{"compound": "amorphous indium-zinc oxide (1:3 In:Zn)", "system": "Zn atom (bonded to 4 O and 1 H; to 4 O without the defect; 2.02 Å from the defect) at interstitial H (charge -1; as H on metal; nearest metals Zn at 1.6 Å, Zn at 1.7 Å, Zn at 2.0 Å, Zn at 2.6 Å and Zn at 3.4 Å)", "method": "r2SCAN", "remark": "such values missed their lab check; a learned potential made the glass; usually not the lowest form at this charge", "zinc-67 quadrupolar coupling C_Q [MHz]": 15.4, "electric field gradient asymmetry parameter": 0.13}
{"compound": "amorphous Ga-Zn oxide (Ga:Zn = 2:1)", "system": "Zn atom (with a share of the trapped electrons; neighbours O at 2.02 and 2.14 Å; H at 1.75 Å; nearest metal Ga at 2.42 Å; 1.16 Å from the defect) at an O vacancy with one H 2.3 Å away (charge -1; as H on metal; the missing O was bonded to 2 Ga and 1 Zn; the metals nearest to the vacant site are Zn at 1.2 Å, Ga at 1.7 Å, Ga at 2.5 Å, Ga at 3.0 Å and Ga at 3.1 Å)", "method": "r2SCAN", "remark": "such values missed their lab check; a learned potential made the glass; metals trap two of the electrons", "zinc-67 quadrupolar coupling C_Q [MHz]": 19.5, "electric field gradient asymmetry parameter": 0.86}
{"compound": "amorphous indium-zinc oxide (1:5 In:Zn)", "system": "Zn atom (bonded to 4 O at 1.96 to 2.19 Å), non-defective cell, melt-quench realization 6", "method": "HSE06 on r2SCAN geometries", "remark": "such values missed their lab check; a learned potential made the glass", "zinc-67 quadrupolar coupling C_Q [MHz]": -15.1}
{"compound": "amorphous indium-zinc oxide (2:1 In:Zn)", "system": "Zn atom (bonded to 5 O at 1.97 to 2.14 Å), non-defective cell, melt-quench realization 3", "method": "HSE06 on r2SCAN geometries", "remark": "such values missed their lab check; a learned potential made the glass", "zinc-67 quadrupolar coupling C_Q [MHz]": 10.2}
{"compound": "amorphous multicomponent oxide with In, Ga and Zn cations in a mole ratio of 2:3:1", "system": "Zn atom (bonded to 4 O; 2.19 Å from the defect) at an O vacancy (charge 0; the missing O was bonded to 1 In, 1 Ga and 1 Zn; nearest metals In at 1.8 Å, Ga at 2.0 Å, Zn at 2.2 Å, In at 3.3 Å and In at 3.5 Å)", "method": "HSE06 on r2SCAN geometries", "remark": "such values missed their lab check; a learned potential made the glass; includes a lasting rearrangement of the glass", "zinc-67 quadrupolar coupling C_Q [MHz]": -15.7}
{"compound": "amorphous gallium-zinc oxide (1:2 Ga:Zn)", "system": "Zn atom (bonded to 4 O; 2.61 Å from the defect) at interstitial H (charge +1; as a hydroxyl; nearest metals Zn at 2.5 Å, Ga at 2.5 Å, Zn at 2.6 Å, Zn at 2.9 Å and Zn at 3.1 Å)", "method": "r2SCAN", "remark": "such values missed their lab check; a learned potential made the glass", "zinc-67 quadrupolar coupling C_Q [MHz]": -31.1, "electric field gradient asymmetry parameter": 0.45}
{"compound": "amorphous Ga-Zn oxide (Ga:Zn = 1:1)", "system": "Zn atom (bonded to 5 O; to 4 O without the defect; 3.85 Å from the defect) at interstitial H (charge -1; as a hydroxyl; nearest metals Ga at 2.4 Å, Ga at 2.6 Å, Zn at 2.7 Å, Ga at 2.8 Å and Ga at 2.8 Å)", "method": "r2SCAN", "remark": "such values missed their lab check; a learned potential made the glass; metals trap two of the electrons", "zinc-67 quadrupolar coupling C_Q [MHz]": 28.3, "electric field gradient asymmetry parameter": 0.45}
{"compound": "amorphous multicomponent oxide with In, Ga and Zn cations in a mole ratio of 1:3:6", "system": "Zn atom (bonded to 4 O; 3.55 Å from the defect) at an O vacancy (charge 0; the missing O was bonded to 2 Ga and 2 Zn; nearest metals Ga at 1.5 Å, Zn at 1.6 Å, Zn at 2.3 Å, Ga at 2.7 Å and Ga at 3.5 Å)", "method": "r2SCAN", "remark": "such values missed their lab check; a learned potential made the glass; the sign means little, as η is near 1", "zinc-67 quadrupolar coupling C_Q [MHz]": -15.8, "electric field gradient asymmetry parameter": 0.90}
{"compound": "amorphous multicomponent oxide with In, Ga and Zn cations in a mole ratio of 5:1:6", "system": "Zn atom (bonded to 5 O; 2.36 Å from the defect) at interstitial H (charge -1; as a hydroxyl; nearest metals Zn at 2.4 Å, Zn at 2.4 Å, Zn at 2.4 Å, Ga at 2.6 Å and In at 2.7 Å)", "method": "HSE06 on r2SCAN geometries", "remark": "such values missed their lab check; a learned potential made the glass; it may ionize in a larger cell; metals trap two of the electrons, and in HSE06 such forms are almost never as stable as charge +1; includes a lasting rearrangement of the glass; the sign means little, as η is near 1", "zinc-67 quadrupolar coupling C_Q [MHz]": -20.2}
{"compound": "amorphous indium-zinc oxide (1:2 In:Zn)", "system": "Zn atom (bonded to 4 O at 1.93 to 2.09 Å) (the lower in coupling of 2 such), non-defective cell, melt-quench realization 4", "method": "r2SCAN", "remark": "such values missed their lab check; a learned potential made the glass; the sign means little, as η is near 1", "zinc-67 quadrupolar coupling C_Q [MHz]": -21.7, "electric field gradient asymmetry parameter": 0.98}
{"compound": "amorphous multicomponent oxide with In, Ga and Zn cations in a mole ratio of 2:1:2", "system": "Zn atom (bonded to 4 O; 3.19 Å from the defect) at an O vacancy (charge +2; the missing O was bonded to 1 In, 1 Ga and 2 Zn; nearest metals Ga at 2.1 Å, Zn at 2.4 Å, In at 2.6 Å, Zn at 2.8 Å and In at 3.1 Å)", "method": "r2SCAN", "remark": "such values missed their lab check; a learned potential made the glass; includes a lasting rearrangement of the glass; the sign means little, as η is near 1", "zinc-67 quadrupolar coupling C_Q [MHz]": -20.8, "electric field gradient asymmetry parameter": 0.93}
{"compound": "amorphous In-Ga-Zn oxide (In:Ga:Zn = 5:1:3)", "system": "Zn atom (bonded to 4 O; 3.92 Å from the defect) at an O vacancy holding two H (charge 0; as two H on metals; the missing O was bonded to 2 In, 1 Ga and 1 Zn; nearest metals Zn at 2.1 Å, Ga at 2.1 Å, In at 2.2 Å, In at 2.3 Å and In at 3.4 Å)", "method": "r2SCAN", "remark": "such values missed their lab check; a learned potential made the glass", "zinc-67 quadrupolar coupling C_Q [MHz]": 18.3, "electric field gradient asymmetry parameter": 0.48}